We ran r²SCAN+U on a Fe7P6O24(010) slab [P-1, No. 2] (outermost layer O (out of FeO3), subsurface FeO2 (out of FeO3) and P) and found that its tensile surface stress averaged over directions is 2.1 N/m.